| formula | system | functional | remark | initial-state Si 2p binding-energy shift caused by the defect (mean over 3 atoms 4.0 Å from the defect's centre, the lower in value of 2 sorts there) [eV] | initial-state Si 2p binding-energy shift caused by the defect (one atom 4.0 Å from the defect's centre, the higher in value of 2 sorts there) [eV] |
|---|---|---|---|---|---|
| HfO2/SiO2 on Si0.75Ge0.25(001) pseudomorphically strained to Si | Si dangling bond (backed by one Ge, one O and one Si) with Al in place of the Si (charge 0; 0.7 Å into the Si0.75Ge0.25 from the Si0.75Ge0.25/SiO2 interface at the channel's upper face; nearest its centre are Al at 0.0 Å, O at 1.7 Å and Si at 2.4 Å) in a stack | PBEsol on HSE06 geometries | atoms' shifts narrowly missed their lab check; one small model of the interface; the alloy is an ordered stand-in | -0.04 | 0.11 |